{"formula": "amorphous In-Ga-Zn-O (In:Ga:Zn = 3:2:1)", "case": "Ga atom (bonded to 4 O; to 5 O without the defect; 2.16 Å from the defect) at an O vacancy (charge 0; the missing O was bonded to 2 In and 1 Ga; nearest metals In at 1.5 Å, In at 1.8 Å, Ga at 2.2 Å, In at 3.6 Å and Ga at 3.7 Å)", "xc": "r²SCAN", "remark": "such values missed their lab check; a learned potential made the glass; the structure isn't a minimum in HSE06", "⁷¹Ga NMR quadrupolar coupling parameter C_Q [MHz]": 19.2, "electric field gradient asymmetry parameter": 0.46}